Simulation summary

ordered MoS$_{1.5}$Te$_{0.5}$ [#26], 2D sheet, layer number N = 1 by TASK (remark: doubtful) => electron affinity 4.54 eV
(110) ordered Rb$_{0.5}$K$_{0.5}$Cl surface [#225], 10.8-Å-thick slab by PBEsol+D3 => electron affinity 1.35 eV
(010) ordered Mg$_{0.5}$Cd$_{0.25}$Zn$_{0.25}$S surface [#8], 8.0-Å-thick slab by GGA-PBEsol => electron affinity 3.66 eV
(001) BiF$_{2}$Cl surface [#63], 3.6-Å-thick slab by HSEsol => electron affinity 4.65 eV
(10-10) VMoF$_{6}$ surface [#148], 4.5-Å-thick slab by GGA-PBEsol => electron affinity 5.37 eV
(100) In$_{3}$P$_{2}$As surface [#31], 8.4-Å-thick slab by DFT-LDA => electron affinity 4.14 eV
(10-10) Rb$_{2}$LiCrBr$_{6}$ surface [#164], 6.3-Å-thick slab by DFT-LDA => electron affinity 3.86 eV
(11-20) AuCrTe$_{2}$ surface [#166], 7.9-Å-thick slab by HSE06 hybrid DFT (remark: doubtful) => electron affinity 5.11 eV
δ-GaSe [P63mc], sheet, 2 layers by rev-vdW-DF2 => electron affinity 4.32 eV; vs measured: GaSe (phase not stated): electron affinity 3.35 eV
(11-20) PbCdSTe surface [#160], 6.3-Å-thick slab by r2SCAN meta-GGA => electron affinity 3.06 eV
BaSnO3 [R-3], (11-20) surface, 11.4 Å film by HSE12 => electron affinity 2.23 eV; vs measured: BaSnO3 (Pm-3m): electron affinity 3.91 eV
In7GaSe5S3 [Pm], sheet, 1 layer by rVV10 (remark: doubtful) => electron affinity 4.75 eV
(11-20) SrMnF$_{6}$ surface [#166], 3.6-Å-thick slab by r2SCAN meta-GGA => electron affinity 5.46 eV
(100) Rb$_{2}$SrSnTe$_{4}$ surface [#121], 13.0-Å-thick slab by HSE12s => electron affinity 3.72 eV
BiSbSe$_{2}$Te [#160], 2D sheet, 2-layer by r²SCAN+D3(BJ) => electron affinity 4.70 eV
(001) K$_{2}$VBr$_{6}$ surface [#12], 5.9-Å-thick slab by r2SCAN meta-GGA => electron affinity 5.66 eV